r2SCAN+rVV10 run on Th5Sn2As4N4 in R-3m finished: average surface energy of the equilibrium crystal shape = 0.58 J/m2, percentage area of the main crystallographic form in the equilibrium habit = 56 %, flatness of the equilibrium crystal shape = 2.65, crystal elongation from the Wulff construction = 1, particle sphericity from the Wulff construction = 0.73, formation energy of a 5 nm nanoparticle = -1.382 eV/atom
r2SCAN+rVV10 run on HfSnO4 in P2/c finished: net magnetic moment μ = 0.00 μB/atom
r²SCAN run on CrSi2N4 in R3m, #160 finished: V/N = 10.0 Å^3/atom
HSE06 run on Ga4ZnMgTe8 in P-4, #81 finished: calculated smallest valence-to-conduction band separation at the same k-point = 1.99 eV, bandgap calculated with spin–orbit coupling (SOC) = 1.67 eV
r²SCAN run on WIn18N20(210) surface in P21/m, #11 finished: surface energy = 1.40 J/m2
r2SCAN+U run on K2VO8P2 in P4bm, #100 finished: ρ = 2.85 g/cm3, decomposition energy ΔEd (compound minus competing phases) = 2 meV atom⁻¹
r²SCAN run on Ti12Zr4Cs8O35Te in P1, #1 finished: ρ = 4.02 g/cm3, E_coh per atom = 6.19 eV/atom
r2SCAN+rVV10 run on Sc3Te4 in Cmmm, #65 finished: V/N = 28.1 Å^3/atom
r2SCANh run on PaIn6Bi6AcBa14O42 in R-3, #148 finished: net magnetic moment μ = 0.00 μB/atom
r²SCAN run on Co4SnSb12 in Im-3 finished: net magnetic moment μ = 0.00 μB/atom
r²SCAN run on Bi4PbBa3O12 in P1, #1 finished: B0 = 96 GPa
r²SCAN run on SnCd30Se21S11 in Cm, #8 finished: V/N = 27.7 Å^3/atom